Computed values

crystal  symmetry  case  theory  result
B1 C2 Mo1 W1  Imm2  3 + 3 superlattice  r2SCAN  E$_{form}$ 0.35 eV atom⁻¹
Al2 Cu1 Li1 Se4  I$\bar{4}$  -  PBEsol  electron effective mass m* 0.17 mₑ
Ag1 In1 S1 Se1  Pm  1 + 1 superlattice  PBEsol  density of electronic states g(E) within roughly 0.4 eV on either side of the Fermi level 0.179 states/eV per atom
In1 Sb2 Se1  -  freestanding sheet  optB86b-vdW  density of electronic states g(E) within roughly 0.2 eV on either side of the Fermi level 0.600 states/eV per atom